Computed values

mBEEF gives Nb4AsP3 (space group C2) a density of states within about 0.2 eV of the Fermi level of 0.110 states/eV per atom.
DFT (r2SCAN) predicts that W2IrPt (space group P4/mmm) has a density of states within about 0.2 eV of the Fermi level of 0.459 states/eV per atom, a mean Fermi velocity of 5.854 10⁵ m/s, a shear modulus (Hill average) of 192.2 GPa, a Young's modulus (Hill average) of 485.7 GPa, an elastic constant C11 of 498.9 GPa and an elastic constant C12 of 314.6 GPa.
r2SCAN+SOC predicts that LaAuGa6 (space group P4/mmm) has a density of states within about 0.2 eV of the Fermi level of 0.255 states/eV per atom.
OFR2 gives ZrPtCu₂ (space group P4/mmm, tetragonal) a density of states within about 0.2 eV of the Fermi level of 1.085 states/eV per atom.